At the DFT (PBEsol) level, Cs2KIrH6 (Fm-3m) shows a Poisson's ratio (Hill average) of 0.281, a longitudinal speed of sound in a polycrystal of 2.902 km/s, a transverse speed of sound in a polycrystal of 1.603 km/s and an elastic Debye temperature of 208.0 K.